Simulation summary

| Compound | Symmetry | Case | Theory | Remark | Result |
|---|---|---|---|---|---|
| YBaP$_2$O$_8$ | P-3m1, No. 164 | P-site Si, 1 out of 6 | PBEsol | - | density of states N(E) averaged over approximately E$_F$ ± 0.4 eV 0.768 states/eV per atom |
| ScSb$_3$Se$_4$Te$_2$ | Cm, No. 8 | free-standing 2D crystal, 2-layer slab | r2SCAN | doubtful | ionization potential 5.8 eV |